Crystal; Symmetry; Theory; Result; measured
Ra2YIrO6; Fm-3m; r2SCAN; DOS at EF 0.30 per eV per atom; -
Li₇Ba₂CuN₄; Imm2; r2SCAN; "minimum Cu–N interatomic distance 1.87 angstrom; minimum Li–N interatomic distance 1.88 angstrom; minimum Ba–N interatomic distance 2.74 angstrom"; -
AuSnSe; Pnma; r2SCAN+rVV10; "ε1 at 633 nm 5.7; imaginary dielectric function ε2(633 nm) 22"; -
K₈Au₂O₃; C2/m; r2SCAN+rVV10; "mean atoms-in-molecules (AIM) charge on K 0.77 e; mean atoms-in-molecules (AIM) charge on Au -0.85 e; mean atoms-in-molecules (AIM) charge on O -1.48 e"; -
Cs₄U₂V₂O₁₃; Pmmn; r2SCAN shifted to the HSE06 gap; "threshold energy for direct absorption of 1 per micrometer 4.34 eV; computed onset–gap separation (E_onset − E_gap) 0.37 eV; threshold energy for direct absorption of 10 per micrometer 4.44 eV; α at 589 nm (direct transitions only) 0.00 per μm; photovoltaic efficiency limit of a 0.5 μm film from direct optical transitions 0.0 %"; -
Ca₂Mg₃Au₂Ga; Cm; r2SCAN; "unscreened plasma frequency 4.22 eV; root-mean-square Fermi velocity 5.74 ×10⁵ m/s; figure of merit ρ0λ 17.0 ×10⁻¹⁶ Ω m²; plasma frequency along the direction where it is lowest 3.31 eV; Drude plasma energy (maximum over directions) 5.08 eV; electrical resistivity times electron mean free path (ρ·λ) for transport along the best axis 11.9 ×10⁻¹⁶ Ω m²"; -
Cs₂KAg₃As₂; R3̄m; r2SCAN+rVV10; "in-plane (ab) electron effective mass 0.33 m_e; electron mass parallel to the c-axis 1.9 m_e"; -
Sc₂Pt₂In; P4/mbm; r2SCAN; "occupation n_5p per In atom 2.4; occupied In 5p band centre relative to EF -2.84 eV"; -
YFe3Al9; C2/m; r2SCAN; "Js 0.28 T; spin polarization at the Fermi level -21 %"; -
ordered MgTa₀.₇₅Nb₀.₂₅N₂; R3̄m; r2SCAN; "reflection dip wavelength λ_dip 560 nm; minimum reflectance of the dip 8 %"; -
Na₄Mn₂O₅; Fddd; r2SCAN+U; formation enthalpy -1.89 eV atom⁻¹; -
C17H9Cl2NO3Zn; P-1; r2SCAN+rVV10; "Vzz(N) -6.55 ×10²¹ V/m²; EFG asymmetry parameter η at the N site 0.12; unsigned quadrupole coupling constant (QCC) of N 3.24 MHz; position of the highest-frequency peak in the nitrogen NQR spectrum 2.52 MHz; Vzz(Zn) -1.32 ×10²¹ V/m²; EFG asymmetry parameter η at the Zn site 0.91"; -
Ba₅GaI₄; I4/m; r2SCAN+rVV10; DOS at EF with SOC 0.34 per eV per atom; -
Ca3Au4Ga4; Immm; r2SCAN; "L* 86; CIE a* 2; yellowness (b*) 7; C* 7"; -
C₁₃H₁₆Cl₂N₄O₄S; P1̄; r2SCAN+rVV10; "E above hull 304 meV/atom; energy of cohesion 4.60 eV atom⁻¹; volumetric mass density 1.63 g/cc"; -
CuMnS4; P21/c; r2SCAN + SOC; "magneto-crystalline anisotropy energy density K_MCA 0.014 MJ/m³; E_MCA 0.0090 meV per magnetic atom; anisotropy field 0.075 T; hardness parameter κ 0.28; upper bound on (BH)_max 24 kJ/m³; spin part of the magnetisation 0.47 T"; -
MgW₄Ir₅; P4/mmm; r2SCAN; "modulus of rigidity (G) 169 GPa; elastic modulus (E) 423 GPa; Poisson's ratio 0.25; volumetric mass density 19.2 g/cc; bulk modulus 284 GPa; elastic anisotropy (universal index) 0.62"; -
Hf₄MnRu₅; P4/mmm; r2SCAN; "log-log slope of magnetic moment versus volume 0.68; bulk modulus 201 GPa"; -
KZr₂F₈; C2/m; r2SCAN; zirconium site moment 0.24 Bohr magnetons; -
edgarbaileyite (Hg₆Si₂O₇); -; r2SCAN shifted to the HSE06 gap; "long-wavelength refractive index 2.28; electronic part of the relative permittivity (εel) 5.19; refractive index n (λ = 589 nm) 2.43; birefringence Δn at long wavelengths 0.403; birefringence value (Δn) at λ = 589 nm 0.473; threshold energy for direct absorption of 1 per micrometer 2.78 eV"; refractive index = 2.58 (at 589 nm, greatest principal value)
La₆SbO₁₂; R3̄; r2SCAN; V/N 16.2 Å3/atom; -
(NH4)2H2P2O6; Pccn; r2SCAN+rVV10 shifted to the HSE06 gap; "threshold energy for direct absorption of 1 per micrometer 7.15 eV; computed onset–gap separation (E_onset − E_gap) 0.37 eV; threshold energy for direct absorption of 10 per micrometer 7.56 eV; α at 589 nm (direct transitions only) 0.00 per μm; photovoltaic efficiency limit of a 0.5 μm film from direct optical transitions 0.0 %"; -
CaVAs₂O₇; P2₁/c; r2SCAN+U; "conduction-band effective mass along b 7.2 m_e; conduction-band effective mass at 6° from the a axis 18 m_e"; -
TaIr₄Al₃; P4/mmm; r2SCAN; "ε1 at 633 nm 5.9; imaginary dielectric function ε2(633 nm) 20"; -
Fe3OF5; Pmn21; r2SCAN+U; B0 124 GPa; -
Ti₄CAs₂; Pbam; r2SCAN; "mean atoms-in-molecules (AIM) charge on Ti 1.39 e; mean atoms-in-molecules (AIM) charge on C -2.24 e; mean atoms-in-molecules (AIM) charge on As -1.65 e"; -
Y₂Sc₃Pt₂; C2/m; r2SCAN; DOS at EF 1.00 per eV per atom; -
LaCuAlGe₂; I4̄m2; r2SCAN; "imaginary part of the interband dielectric function at 0.5 eV 44; imaginary part of the interband dielectric function at 0.75 eV 36; imaginary part of the interband dielectric function at 1 eV 27; imaginary part of the interband dielectric function at 1.25 eV 21; imaginary part of the interband dielectric function at 1.5 eV 24; imaginary part of the interband dielectric function at 2 eV 24"; -
Sr4Te3Se; P2/c; r2SCAN+rVV10; "elastic tensor component C11 70.0 GPa; elastic tensor component C12 19.3 GPa; elastic tensor component C13 26.9 GPa; elastic tensor component C22 69.8 GPa; elastic tensor component C23 26.9 GPa; elastic tensor component C33 62.1 GPa"; -
Au₂CuGe; P4/mmm; r2SCAN; "elastic tensor component C11 132 GPa; elastic tensor component C12 117 GPa; elastic tensor component C13 119 GPa; elastic tensor component C33 174 GPa; elastic tensor component C44 34.6 GPa; elastic tensor component C66 34.4 GPa"; -
PdCu₂Zn₂; Immm; r2SCAN; "free-carrier plasma energy without interband screening 7.52 eV; lowest principal unscreened plasma frequency 6.43 eV; first (lowest) plasmon energy 13.77 eV; plasmonic quality factor −ε1/ε2 at 633 nm 1.4; opaque-surface solar absorptance α_sol 26 %; fraction of daylight transmitted by a 10-nm-thick film 42 %"; -
IrPdZnGa; P4mm; r2SCAN; "minimum Ir–Ga interatomic distance 2.58 angstrom; minimum Ir–Zn interatomic distance 2.64 angstrom; minimum Pd–Ga interatomic distance 2.64 angstrom"; -